DFT results

* Au$_3$SbS$_3$ [R3c]: PBEsol volume 21 Å³ per atom
* Y$_3$AlN$_4$ [P3m1]: PBEsol density 4.583 g/cm³, mean distance to the nearest neighbour 2.114 Å, lattice constant a 3.706 Å, lattice constant c 10.65 Å, mean distance from the Y site to its 4 nearest neighbours 2.226 Å
* HAlO$_2$, 2D sheet, uniaxial strain of +1.2% in the sheet plane, transverse to the shortest primitive vector: PBE (remark: doubtful: the differences between the cells may be largely numerical noise or rounding) mean electron effective mass 0.68 electron masses
* Sn$_2$SiGeO$_8$ [Immm], -2.25% biaxial strain in (001), no Poisson relaxation: PBE hole mass (harmonic mean over directions) 1.356 m_e